Crystal & Symmetry & System & Functional & Remark & Result \\
\hline
WVO₄ & P4̄2₁m & Nb on the W site (Nb_W), Nb doping level: 25% & DFT (LDA) & doubtful: the cells may be in different spin or electronic states, so their differences needn't come from the stated change & net spin moment of the cell 9.014 μB \\
Ni₂AgAl₃ & P3m1 & (112̄0) facet, 5.6 Å thick layer & hybrid DFT (HSE06) & - & calculated band gap 0.00 eV \\